Simulation summary

We ran r2SCAN+rVV10 on the reaction HfCl4 → HfCl3* + Cl* at a full inhibitor layer of acetylacetone (enol) (bound by Hacac → C5H7O2* + ½ H2; 2.5 per nm²) on clean Ru(0001) (supercell area of 1.57 nm²) (remark: the inhibitors move aside, over an unknown barrier) and found that its TS bond length of the reacting Hf–Cl pair is 3.41 angstrom, its TS bond length of the reacting Hf–Ru pair is 4.32 angstrom and its TS bond length of the reacting Cl–Ru pair is 2.50 angstrom.
When the reaction HfCl4 → HfCl3* + Cl* at a full inhibitor layer of butanethiol (bound by BuSH → C4H9* + S* + ½ H2; 2.7 per nm²) on clean W(110) (supercell area of 1.48 nm²) is calculated with r2SCAN+rVV10 (remark: the inhibitors move aside, over an unknown barrier), the TS bond length of the reacting Hf–Cl pair is 3.63 angstrom and the TS bond length of the reacting Cl–W pair is 2.48 angstrom.